Calculations on Sr2CaMgCu4Sb4 (space group C2/m) with GGA-PBEsol yield a V/N of 23 Å³ per atom.

With HSE, we obtain for Ba2Au2Zn (space group C2/m) (-1.6% biaxial strain in the (001) plane) a V/N of 31 Å³ per atom.

Calculations on intermetallic Cd₄La₃GdPd₈ (space group No. 166) with LDA (VWN) yield an electronic density of states near the Fermi level (within about 0.4 eV) of 0.566 states/eV per atom, a spin polarization near the Fermi level of -15.07 % and a largest atomic spin magnetic moment of 6.945 μB.

Calculations on intermetallic PdAu₂CuIn₂ (space group No. 156) with GGA-PBEsol yield an electronic density of states near the Fermi level (within about 0.2 eV) of 0.258 states/eV per atom.

Calculations on AgBC4As4 (space group P-43m) with HSE yield an electron effective mass m* of 1.72 m₀.

Calculations on C₁₆H₂₀S₂ (space group No. 2) (under 2 GPa) with rVV10 yield a lowest zone-center optical phonon frequency (negative if imaginary) of 60.52 cm-1.

With DFT-LDA, we obtain for ordered Mg₀.₅Cd₀.₅Se (space group No. 38) (in the MgCdTe₂ lattice) an electron effective mass m* of 0.16 m₀.

With GGA-PBEsol, we obtain for intermetallic Pt₃Co₂ (space group No. 65) (remark: without LO-TO splitting) a highest Γ-point phonon frequency of 298 cm-1.

Calculations on Sr2Zr3O8 (space group C2/m) with HSE yield an electron effective mass m* of 1.22 m₀.

Calculations on SrLa2HfO6 (space group R-3) with LAK (remark: doubtful: it includes the strain energy of another functional's geometry) yield a heat of formation of -3.7 eV atom⁻¹.

With LAK, we obtain for Ti2Au4Cd3 (space group P-3m1) an electronic density of states near the Fermi level (within about 0.2 eV) of 0.609 states/eV per atom.

With r²SCAN, we obtain for GeIn₂S₄ (space group No. 119) (in the GeBi₂S₄ lattice) a nearest-neighbor distance averaged over all atoms of 2.595 Å and a mean In-site bond distance (CN = 6) of 2.722 Å.

Calculations on CSe₂ (space group No. 205) with rVV10 (remark: without LO-TO splitting) yield a highest Γ-point phonon frequency of 1236 cm-1.

Calculations on Ta2Nb2CN (space group P3m1) with PET-OMAD-S (machine-learned potential) yield a Hill shear modulus of 83.00 GPa, an isotropic Young's modulus in the Voigt–Reuss–Hill (VRH) scheme of 222.0 GPa, an elastic stiffness c11 of 385.0 GPa, an elastic stiffness c12 of 122.4 GPa, an elastic stiffness c13 of 162.1 GPa and an elastic stiffness c33 of 383.0 GPa.

Calculations on the magnesium zirconium telluride MgZrTe₂ (space group No. 194) with DFT-LDA (remark: doubtful: the gap is so narrow that the bands may be inverted) yield an orientationally averaged effective hole mass (harmonic average) of 0.989 m₀.

Calculations on SrTiV2O8 (space group P-3m1) (started as P-3) with HSE yield a heat of formation of -2.9 eV atom⁻¹.

With r²SCAN, we obtain for intermetallic Au₃Cd (space group No. 139) a density of 16.12 g/cm³, a nearest-neighbor distance averaged over all atoms of 2.944 Å, a cell length a of 4.163 Å, a lattice parameter c of 8.360 Å and a mean Cd-site bond distance (CN = 12) of 2.948 Å.

Calculations on CdSnCl6 (space group R-3) with mBEEF yield a heat of formation of -1.1 eV atom⁻¹.

With r²SCAN, we obtain for Nb₂Ta₂CN₃ (space group No. 8) a minimum distance from Ta to its nearest neighbors of 2.198 Å and a longest Ta bond length in the first coordination shell of 2.235 Å.

With AM05, we obtain for the hafnium tin telluride Hf₂SnTe₆ (space group No. 12) an electronic density of states near the Fermi level (within about 0.2 eV) of 0.366 states/eV per atom.

With PET-MAD-S 1.6 (machine-learned potential), we obtain for kesterite-type ZnCu₂SiS₄ an incompressibility of 80 GPa.

With MACE-MPA-0 (machine-learned potential), we obtain for the calcium sulfide CaS₂ (space group No. 15) a heat of formation of -1.3 eV atom⁻¹.

Calculations on KBiCl6 (space group R-3m) with r²SCAN (remark: doubtful) yield an orientationally averaged effective hole mass (harmonic average) of 1.780 m₀.

With r²SCAN, we obtain for the nickel sulfide Ni₂S₃ (space group No. 148) an electronic density of states near the Fermi level (within about 0.2 eV) of 0.605 states/eV per atom.